DFT results

Calculations on Nb2TaW6 in C2/m with r2SCAN meta-GGA yield a mean Nb-site bond distance (CN = 14) of 2.962 Å.